Simulation summary

r²SCAN-D4//ωB97X-D3(BJ) run on gaseous MoO2(OiPr), name: isopropoxodioxomolybdenum (remark: not checked against measurements) finished: IE_v = 8.56 eV, AIE = 8.25 eV, vertical first electron affinity = 1.32 eV, EA_ad = 1.56 eV, anion vertical electron detachment energy (VEDE) = 1.65 eV